{"compound": "BiNiIn2S6", "space_group": "P21/m", "method": "r2SCAN+rVV10", "Bi 6s orbital occupancy per atom": 1.9, "centroid of the occupied Bi 6s PDOS (E_VBM = 0) [eV]": -10.08, "Bi 6p orbital occupancy per atom": 2.2, "Ni 3d orbital occupancy per atom": 8.5, "centroid of the occupied Ni 3d PDOS (E_VBM = 0) [eV]": -2.36, "In 5s orbital occupancy per atom": 0.9}
{"compound": "Y6AlSe4", "space_group": "Cmcm, orthorhombic", "method": "r2SCAN+rVV10", "Y 4d orbital occupancy per atom": 2.1, "EF-referenced center of mass of the occupied Y 4d partial DOS [eV]": -2.74, "Al 3p orbital occupancy per atom": 2.5, "EF-referenced center of mass of the occupied Al 3p partial DOS [eV]": -1.59, "Se 4p orbital occupancy per atom": 4.6, "EF-referenced center of mass of the occupied Se 4p partial DOS [eV]": -4.95}
{"compound": "trigonal Fe3B7O13I boracite", "method": "r2SCAN+U", "effective mass of electrons in the (001) plane [m₀]": 28, "electron m* (∥ c) [m₀]": 42}
{"compound": "YPSe", "space_group": "Pnma, orthorhombic", "method": "r2SCAN", "P–P nearest-neighbor distance [Å]": 2.25, "shortest Y–Se bond length [Å]": 2.84}